Task: estimate the r2SCAN result for a (103)-oriented NdIr$_2$Si$_2$ surface [I4/mmm, tetragonal].
Answer: surface energy 1.75 J/m2

Q: What does r2SCAN give for the (102) surface of Mn2FeRh4Sb [I41/amd]?
A: The surface energy is 1.65 J/m2.

Task: estimate the PBEsol result for a (331)-oriented LiZrIrSi surface [F$\bar{4}$3m, cubic] (remark: may be polar).
Answer: surface energy 1.90 J/m2

Q: What does r2SCAN give for a (230)-oriented Li$_2$CdSnS$_4$ surface [Pmn2$_1$, orthorhombic]?
A: The surface energy is 0.33 J/m2.